## monoclinic Fe2AgS3 in P21/c, no. 14
HSE06 results
computed bandgap: 0.00 eV

## tetragonal TiPt2Al in P4/mmm, no. 123, neutral vacant Ti site (Va_Ti), under -1% of biaxial strain in the (001) plane, 48-atom cell
HSE06 results
electronic density of states near the Fermi level (within about 0.4 eV): 0.385 states/eV per atom

## triclinic Pb6SSeTe4 in P1, no. 1, Al replacing Pb (Al_Pb) (next to 2 S and 4 Te), 1 in 18
BLYP results
remark: doubtful: it includes the strain energy of another functional's geometry
substitutional energy: -0.13 eV

## triclinic Ta3WMo8 in P1, no. 1, neutral vacant Mo site (Va_Mo) (site 7 of 8), 24-atom cell, from the pure elements
r2SCAN+SOC results
remark: doubtful: it includes the strain energy of another functional's geometry
formation energy E_f: 3.99 eV

## hexagonal MoPt3Pd3 in P63/m, no. 176
HSE06 results
computed bandgap: 0.00 eV

## BiF3 in P-3c1, (0001) surface, 7.2 Å film
PBEsol results
γ_surf: 0.34 J/m²

## tetragonal NbCo2Al3(110) surface in P4/mmm, no. 123, 6.0 Å film
MS-PBEl results
vacuum work function: 4.44 eV

## monoclinic GaAl2Sb3 in Cc, no. 9, Te replacing Sb (Te_Sb) (site 1 of 3), 4.17% Te
HSE06 results
computed HOMO-LUMO energy gap ΔEHL: 0.000 eV

## hexagonal Ca3Mg4(0001) surface in P63/m, no. 176, 8.2 Å film
r2SCAN+D3(BJ) results
electronic density of states near the Fermi level (within about 0.2 eV): 0.806 states/eV per atom

## Pt7Ag2 in P-31m, (0001) surface, 6.9 Å film
SCAN+rVV10 results
remark: doubtful
electronic density of states near the Fermi level (within about 0.2 eV): 1.335 states/eV per atom

## tetragonal SrAgTeF in P4/nmm, no. 129, Bi replacing Te (Bi_Te), 1 in 8
WC results
remark: doubtful: it includes the strain energy of another functional's geometry
substitutional energy: 1.63 eV

## CrTi3C2N2 in P4mm, neutral C vacancy (next to 1 Cr and 5 Ti), 32-atom cell, from the pure elements
HSE06 results
remark: doubtful: it includes the strain energy of another functional's geometry
formation energy E_f: 1.24 eV

## monoclinic IrBi2(110) surface in C2/m, no. 12, 7.8 Å film
r²SCAN results
electronic density of states near the Fermi level (within about 0.2 eV): 0.545 states/eV per atom

## orthorhombic MnCo(100) surface in Pmma, no. 51, 9.7 Å film
PBEsol results
γ_surf: 3.29 J/m²

## rhombohedral MgNi2AsO6 in R3, no. 146, neutral Mg self-interstitial (Mg_i), 40-atom cell
r²SCAN results
electronic density of states near the Fermi level (within about 0.4 eV): 0.189 states/eV per atom
spin polarization near the Fermi level: 97.60 %
net spin magnetization integrated over the cell: 14 Bohr magnetons
max. atomic spin moment ms: 1.554 Bohr magnetons

## cubic CaLaCo4 in F-43m, no. 216, neutral Ca antisite on the La site (Ca_La), 24-atom cell
HSE06 results
remark: doubtful: the cells may be in different spin or electronic states, so their differences needn't come from the stated change
electronic density of states near the Fermi level (within about 0.4 eV): 0.382 states/eV per atom
spin polarization near the Fermi level: -29.31 %
net spin magnetization integrated over the cell: 21.22 Bohr magnetons
max. atomic spin moment ms: 1.792 Bohr magnetons

## tetragonal Y8Sn5Bi in I-4, no. 82, neutral vacant Y site (Va_Y) (site 1 of 2), 28-atom cell, from the pure elements
PET-OMAD-S (machine-learned potential) results
formation energy E_f: 2.59 eV

## monoclinic Hf6Te7Se5 in Pm, no. 6
GAM results
electronic density of states near the Fermi level (within about 0.4 eV): 0.202 states/eV per atom

## orthorhombic Ta3WRu2 in Imma, no. 74
HSE06 results
electronic density of states near the Fermi level (within about 0.4 eV): 0.477 states/eV per atom

## triclinic MgGaAlSe3Te in P1, no. 1
r²SCAN results
mean atomic volume: 27.3 A^3/atom

## L12 NbRu3 in Pm-3m, W substituting for Nb, 1 in 8
PBEsol results
electronic density of states near the Fermi level (within about 0.4 eV): 1.054 states/eV per atom

## rhombohedral CsErS2(11-20) surface in R-3m, no. 166, 4.0 Å film
TASK results
total magnetic moment per atom: 0.75 μB per atom

## alpha-PbO2-type germanium oxide in Pbcn, no. 60
HISS results
computed largest energy gap near the Fermi level: 5.636 eV
computed HOMO-LUMO energy gap ΔEHL: 5.636 eV
measured: GeO2 (rutile, P42/mnm): band gap = 4.68 eV

## InGa3P3As in Pm, neutral P-on-In antisite, 32-atom cell
HSE06 results
remark: doubtful
computed largest energy gap near the Fermi level: 0.855 eV

## Ni5Cu6 in C2/m
MACE-MPA-0 (machine-learned potential) results
compression modulus: 154 GPa

## tetragonal Hf3FePt12 in P4/mmm, no. 123, neutral Fe antisite on the Hf site (Fe_Hf) (site 1 of 2), 32-atom cell
PBEsol results
electronic density of states near the Fermi level (within about 0.4 eV): 0.671 states/eV per atom
spin polarization near the Fermi level: -33.26 %
net spin magnetization integrated over the cell: 14.24 Bohr magnetons
max. atomic spin moment ms: 3.471 Bohr magnetons

## SrSiAs2, (110) surface slab, about 10 Å thick (on the ordered crystal's own axes)
LDA results
electron affinity: 3.39 eV

## In7Te in Fm-3m, neutral In interstitial, 32-atom cell
HSE06 results
electronic density of states near the Fermi level (within about 0.4 eV): 0.385 states/eV per atom

## orthorhombic ordered AgNbSe2.5S0.5 in Amm2, no. 38
r²SCAN results
mean atomic volume: 20.7 A^3/atom

## MgRhZn, (001) film, about 14 Å thick (on the ordered crystal's own axes)
PBEsol results
vacuum work function: 3.84 eV

## monoclinic Ti3Ni4Si4 in C2/m, no. 12, neutral vacant Si site (Va_Si) (9-fold site), 33-atom cell, from the pure elements
HSE06 results
remark: doubtful: it includes the strain energy of another functional's geometry
formation energy E_f: 3.74 eV

## orthorhombic ordered In0.5Al0.5As0.5Sb0.5(100) surface in Pmmn, no. 59, 22.5 Å film
PBEsol results
γ_surf: 0.43 J/m²